{"formula": "tetragonal Na4CaPd15", "sg": "#123", "xc": "BEEF-vdW", "D_calc [g/cm^3]": 8.36, "energy above the lowest-energy combination of other phases [meV atom⁻¹]": 89, "DOS(E_F) [per eV per atom]": 1.30}
{"formula": "Ba2La3Pd9P7", "sg": "P-6", "xc": "r2SCAN+rVV10", "magnetic moment [μ_B/atom]": 0.00}
{"formula": "trigonal Ti2Al2N (01-13) surface", "sg": "#164", "xc": "DFT-PBEsol", "surface energy γ [J m⁻²]": 1.44}
{"formula": "MgCdHf2N4", "sg": "P2/c", "xc": "DFT (r2SCAN)", "magnetic moment [μ_B/atom]": 0.00}
{"formula": "Mg2Cd5Zn2S9", "sg": "C2", "case": "(10-3) surface", "xc": "r2SCAN+rVV10", "surface energy γ [J m⁻²]": 0.64}
{"formula": "rhombohedral Sc2Be17", "sg": "#166", "measured": "Sc2Be17 (phase not stated): density = 2.146 g/cm³ (X-ray density)", "xc": "DFT (r2SCAN)", "D_calc [g/cm^3]": 2.25, "energy above the lowest-energy combination of other phases [meV atom⁻¹]": -2, "cohesive energy per atom [eV atom⁻¹]": 4.01, "DOS(E_F) [per eV per atom]": 0.18}
{"formula": "orthorhombic caesium tetrafluoroargentate(III) (CsAgF4)", "sg": "#36", "xc": "r2SCAN+rVV10", "computed bandgap [eV]": 2.29}
{"formula": "tetragonal Zn2Ge5N8", "sg": "#111", "xc": "hybrid DFT (HSE06)", "computed smallest direct band-gap energy E_g,dir [eV]": 2.88, "computed E_g (with SOC) [eV]": 2.88, "D_calc [g/cm^3]": 5.82, "energy above the lowest-energy combination of other phases [meV atom⁻¹]": 108}
{"formula": "monoclinic Zr2TaC2", "sg": "#15", "xc": "DFT (r2SCAN)", "E_f [eV atom⁻¹]": -0.81}
{"formula": "trigonal Y(BF4)3", "sg": "#152", "xc": "DFT (r2SCAN)", "D_calc [g/cm^3]": 2.15, "energy above the lowest-energy combination of other phases [meV atom⁻¹]": 78, "cohesive energy per atom [eV atom⁻¹]": 5.42}
{"formula": "Sc2Co3Al", "sg": "P63/mmc", "case": "interstitial H", "xc": "DFT (r2SCAN)", "remark": "in a cell of 12 atoms", "binding energy of an extra hydrogen atom to the host lattice [eV]": 0.15, "relaxation volume of one H interstitial [Å³]": 3.1}
{"formula": "AgHg2AlTe4", "sg": "I-42m", "xc": "HSE06 with spin-orbit coupling", "computed bandgap [eV]": 0.64}